DFT results

formula & symmetry & case & method & result \\
\hline
ordered In$_{0.75}$Ga$_{0.25}$As & Pm, monoclinic & - & DFT-LDA & formation energy -0.21 eV atom⁻¹ \\
Mn3Zn2In & P4/mmm & - & PET-OMat-S (machine-learned potential) & G$_{VRH}$ 42.09 GPa; polycrystalline Young's modulus (Hill) 108.0 GPa; C$_{11}$ 136.4 GPa; C$_{12}$ 42.48 GPa; C$_{13}$ 74.86 GPa; C$_{33}$ 90.79 GPa \\
ordered PbS$_{0.2}$Te$_{0.8}$ & I4/mmm, tetragonal & - & r2SCAN meta-GGA & harmonic mean of the directional hole effective masses 0.132 m_e \\
sodium indium sulfide NaInS$_2$ & R$\bar{3}$m, rhombohedral & (0001) in-plane biaxial strain of +1% & DFT (PBEsol) & E$_{strain}$ 1.600 meV atom⁻¹; mean biaxial stress (tension positive) 1.219 GPa \\